DFT results

Calculations on an In atom (with a share of the trapped electrons; neighbours O at 2.21, 2.22, 2.25 and 2.36 Å; nearest metal Zn at 2.72 Å; 1.84 Å from the defect) at an O vacancy with one H 3.8 Å away (charge -1; as H on metal; the missing O was bonded to 3 In and 1 Zn; the metals nearest to the vacant site are Zn at 1.8 Å, In at 1.8 Å, In at 2.2 Å, Zn at 2.9 Å and In at 3.2 Å) in amorphous In-Zn oxide (In:Zn = 2:1) with LAK ΔSCF on r2SCAN geometries (remark: not checked against measurements; a learned potential made the glass; it may ionize in a larger cell; metals trap two of the electrons, and in HSE06 such forms are almost never as stable as charge +1; without the cell's charged background, about 0.2 eV higher per unit of positive charge) yield an In 3d XPS binding energy shift vs. the mean over In atoms in the defect-free film of -0.21 eV.
Calculations on an ordered monolayer of the silanetriol C12H28O3Si (O-H* + R-Si(OH)3 → O-Si(OH)2R* + H2O, R = dodecyl) on ZrO2(-111) (monoclinic), hydroxylated, 4.5 bridging OH·nm⁻² with r2SCAN+rVV10 on rev-vdW-DF2 geometries (remark: not checked against measurements; the silanes aren't cross-linked; a small difference, which magnifies errors; at one density or more, includes a rearrangement of the surface; at one density or more, protons moved, so the layer isn't quite the equation's product) yield a differential reaction energy per molecule from 2.25 to 4.51 molecules/nm² (negative = favorable) of -1.6 eV.
Calculations on an O atom (bonded to 2 Ga and 1 Zn; 3.12 Å from the defect) at an O vacancy (charge +2; the missing O was bonded to 1 Ga and 2 Zn; nearest metals Ga at 2.2 Å, Zn at 2.4 Å, Zn at 2.6 Å, Ga at 3.2 Å and Ga at 3.5 Å) in amorphous indium gallium zinc oxide with an atomic ratio of In:Ga:Zn = 1:4:1 with r²SCAN (remark: not checked against measurements; a learned potential made the glass; includes a lasting rearrangement of the glass; without the cell's charged background, about 0.2 eV higher per unit of positive charge; with the core hole its sign may differ) yield an initial-state ΔBE(O 1s) vs. the O mean in the defect-free film of 0.08 eV and an O 1s binding energy shift in the initial-state approximation, relative to the same atom without the defect of 0.29 eV.
Calculations on a N-on-B antisite in boron nitride [No. 216] (charge +1, spin 1/2, about C3v symmetry, nucleus: B with 4 N at 1.55 to 1.57 Å, 2.8 Å from the atom with the most spin, mean of 3 alike) with r2SCAN on HSE06 geometries (remark: in a test radical the isotropic part was over 25% off the all-electron value) yield a ¹¹B isotropic HFCC of 0.09 MHz and a ¹¹B anisotropic hyperfine constant b (A∥ = a + 2b) of 0.80 MHz.
With LAK on r2SCAN geometries, we obtain for an O atom (bonded to 2 Ga and 2 Zn; to 1 Ga and 2 Zn without the defect; 1.78 Å from the defect) at an O vacancy (charge +2; the missing O was bonded to 1 In, 2 Ga and 1 Zn; nearest metals In at 2.0 Å, Ga at 2.0 Å, Zn at 2.2 Å, Ga at 2.4 Å and Ga at 3.4 Å) in amorphous indium gallium zinc oxide with an atomic ratio of In:Ga:Zn = 2:3:1 (remark: such values missed their lab check; a learned potential made the glass; includes a lasting rearrangement of the glass) a ¹⁷O quadrupole coupling C_Q (eQV_zz/h) of -2.88 MHz.
Calculations on F_i at the C54-TiSi2(001)/TiN(111) CSL interface (N-terminated TiN) (one solute atom per 1.38 nm², matched at 7:19 surface cells, rotated by 4.2°, TiN strained by -3.1% and -3.6%, with a the shortest axis and c the longest) with r²SCAN (remark: this method missed its lab check; an idealized interface, with no sites tried inside the TiN; on the faces it's nearly two separate defects; the fracture surfaces are metastable; may depend strongly on the coverage; the host has moments that may be an artifact; the conductor would break within itself first) yield a Rice-Wang strengthening energy per solute atom (positive = strengthening, negative = embrittling), solute remaining on the TiN surface of -0.97 eV and a solute-induced change in the work of separation per unit area, with the solute left on the TiN fracture surface of -0.11 J m-2.
Calculations on the second transition state in the aqueous cleavage of the In-O bond of In(OH)2(H2O)-OSn(OH)3 (a cluster model of an oxide of In, Ga, Zn or Sn, such as IGZO or ITO) by HF2⁻ (3 further explicit waters, etchant at 1 mol/L, a path on which the metal first binds the new group; at this point: In-F forms and In-O breaks) with B3LYP-D4/C-PCM yield an internuclear distance of the scissile In–O bond to the leaving group of 2.122 Å, an imaginary frequency magnitude of 129 cm⁻¹, an incipient In–F bond length of 2.566 Å and an attack angle relative to the bond to the leaving group of 87 degrees.
Calculations on the gas-phase ligand exchange MoH(O)2F + SiH4 → MoH2(O)2 + SiH3F with ωB97M-V//ωB97X-D3(BJ) (remark: not checked against measurements) yield a molar reaction enthalpy ΔrH at T = 298 K of 25.8 kJ/mol, a reaction Gibbs energy ΔrG at 100 °C and 1 bar of 23.5 kJ/mol, a reaction Gibbs energy ΔrG at 200 °C and 1 bar of 23.0 kJ/mol, a reaction Gibbs energy ΔrG at 300 °C and 1 bar of 22.5 kJ/mol and a reaction Gibbs energy ΔrG at 400 °C and 1 bar of 22.1 kJ/mol.